DFT results

[DFT-HSE06] Na3PuSb2Te6 in No. 12: calculated band gap = 1.7 eV
[DFT-r2SCAN] ordered Na0.8Li0.2Cl in No. 12: volume = 21 Å³/atom
[r2SCAN+rVV10] RbInSnAs2 in No. 12: calculated band gap = 0.3 eV
[DFT-r2SCAN] Ti3TcZn2 in No. 123: interband ε2 (0.5 eV) = 45, interband ε2 (0.75 eV) = 31, interband ε2 (1 eV) = 23, interband ε2 (1.25 eV) = 23, interband ε2 (1.5 eV) = 24, interband ε2 (2 eV) = 24